DFT results

We ran transition-state theory on optB88-vdW//r2SCAN+rVV10 on the reaction O-H* + HfCl4 → O-HfCl3* + HCl at a full inhibitor layer of benzoic acid (bound by PhCOOH + OH* → C7H5O2* + H2O; 3.4 per nm²) on non-crystalline SiO2 with 4.1 surface OH groups per square nanometer (1.45 nm² cell, gas at 10 Pa) (remark: not checked against measurements; one patch of a glass that a learned potential made; the slab has a lower form; with estimated vibrations) and found that its log10 of the surface reaction rate constant relative to the adsorbed state, k in s⁻¹, T = 250 °C is -4.6. We ran transition-state theory on ωB97M-V//r2SCAN+rVV10 on the reaction O-H* + Hf(NMe2)4 → O-Hf(NMe2)3* + HNMe2 (Hf(NMe2)4 = tetrakis(dimethylamido)hafnium) at a full inhibitor layer of 2,2,6,6-tetramethyl-3,5-heptanedione (enol) (bound by Hthd + OH* → C11H19O2* + H2O; 1.7 per nm²) on non-crystalline HfO2 with 6.7 surface OH groups per square nanometer (1.19 nm² cell, gas at 10 Pa) (remark: not checked against measurements; a surface atom is drawn up, over an unknown barrier; an unconfirmed saddle; one patch of a glass that a learned potential made; with estimated vibrations) and found that its log10 of the surface reaction rate constant relative to the adsorbed state, k in s⁻¹, T = 250 °C is -7.2.